First-principles data

We ran HSE06 on Hf on Al's site next to Y on Al's site in alpha-Al2O3 (space group R-3c) (charge 0, spin 1/2, about C3 symmetry, nucleus: Al with 6 O at 1.82 to 1.99 Å, 2.9 Å from the atom with the most spin, mean of 3 alike) (remark: the isotropic part lacks core polarization) and found that its principal ²⁷Al hyperfine value (smallest in size) is 6.02 MHz, its principal ²⁷Al hyperfine value (middle in size) is 6.24 MHz and its principal ²⁷Al hyperfine value (largest in size) is 7.44 MHz.